a free-standing (-111) film of 6 cation layers cut from monoclinic (P21/c) HfO2 (bare) was studied in r²SCAN+rVV10 (remark: not checked against measurements), where its spacing between cation layers 1 and 2 (counted from the surface, mean of both faces) equals 3.149 Å, its spacing between cation layers 2 and 3 (counted from the surface, mean of both faces) equals 3.137 Å and its spacing between cation layers 3 and 4 (counted from the surface, mean of both faces) equals 3.137 Å.
a free-standing (100) film of 6 cation layers cut from polar orthorhombic (Pca21) Hf0.5Zr0.5O2 (polar axis c, Hf and Zr in alternate planes, with 1 H2O taken up on each face per 26 Å² cell) was studied in r²SCAN+rVV10 (remark: not checked against measurements), where its spacing between cation layers 1 and 2 (counted from the polarization's positive face) equals 2.627 Å, its spacing between cation layers 2 and 3 (counted from the polarization's positive face) equals 2.633 Å, its spacing between cation layers 3 and 4 (counted from the polarization's positive face) equals 2.631 Å, its spacing between cation layers 4 and 5 (counted from the polarization's positive face) equals 2.635 Å and its spacing between cation layers 5 and 6 (counted from the polarization's positive face) equals 2.625 Å.
a freestanding (001)-oriented monoclinic ZrO2 (P21/c) thin film with a thickness of 5 cation layers (bare surfaces) was studied in r²SCAN+rVV10 (remark: not checked against measurements), where its spacing between cation layers 1 and 2 (counted from the surface, mean of both faces) equals 2.660 Å and its spacing between cation layers 2 and 3 (counted from the surface, mean of both faces) equals 2.657 Å.